DFT results

Si(001)-(2×1) slab with the remaining surface sites passivated by hydrogen, band of the umbrella of GeH3 bonded to Ge (one mode per cell) at the reacting site after the step GeH4(g) → GeH3* + H* (at the two atoms of one dimer (bare Ge and bare Ge)), lateral cell size 2.4 nm² by rev-vdW-DF2 (remark: not checked against measurements; the product may have lower forms) => IR intensity per cell with the field normal to the surface 100 km/mol
bare RuAl(110), ordered monolayer of the alkyne C14H26 (R-C≡CH → RCC* + ½ H2, R = dodecyl), 3.19 molecules per nm², 2 per cell by optB88-vdW on rev-vdW-DF2 geometries (remark: this kind of calculation missed its lab check; r2SCAN+rVV10's magnetism here may be an artefact; such changes were mostly too negative; noisy by about 0.05 eV) => ΔΦ -1.03 eV